First-principles data

r²SCAN predicts that Ga2Al3N5 in Imm2 has an electron effective mass m* of 0.27 m_0.
r²SCAN+D3(BJ) gives C₇H₈O₂Te in P-1 (at 2 gigapascals) an electron effective mass m* of 1.73 m_0.
PBEsol gives a 2D form of GST124 (uniaxial strain of -2% parallel to the shortest primitive vector) an electron effective mass m* of 0.15 m_0.
HSE06+D3 predicts that CI₃F₃Si in C2/m has an electron effective mass m* of 1.11 m_0.
PBEsol predicts that Sr₄SbAsBr₂ in P2₁/m (remark: doubtful) has an electron effective mass m* of 0.23 m_0.
HSE06+D3 gives C₂₀H₂₀S₂ in P-1 (at 2 gigapascals) (remark: doubtful) an electron effective mass m* of 2.28 m_0.
OFR2 predicts that SbAlO₃ in Cm (lattice fixed to that of SbGaO₃) has an electron effective mass m* of 0.44 m_0.
PBEsol predicts that LuLiCl₄ in I4₁/a has an electron effective mass m* of 1.68 m_0.
optPBE-vdW gives Ta₂Ba₄O₉ in P6₃/m (at 4 gigapascals) (remark: doubtful) an electron effective mass m* of 1.11 m_0.
PBEsol predicts that InCs₂Cl₅ in P4/mmm has an electron effective mass m* of 0.62 m_0.
PBEsol predicts that La2YBiO4Te2 in Amm2 (-3% uniaxial strain along [010], other dimensions held) has an electron effective mass m* of 0.97 m_0.
HSE06+D3 predicts that CB₄Cl₆O in R3m (at 1 gigapascals) (remark: doubtful: the result may have an error that comes from the set-up or the analysis) has an electron effective mass m* of 2.00 m_0.
r²SCAN predicts that Pb4SnSe3Te2 in I4mm has an electron effective mass m* of 0.30 m_0.
HSE06 gives Si₂CN₄ in Aea2 an electron effective mass m* of 0.93 m_0.
TM predicts that ordered BaS₀.₂₅Se₀.₇₅ in Cmmm (remark: doubtful) has an electron effective mass m* of 0.42 m_0.
r²SCAN predicts that r-boron nitride in R3m (at 3 gigapascals) has an electron effective mass m* of 0.47 m_0.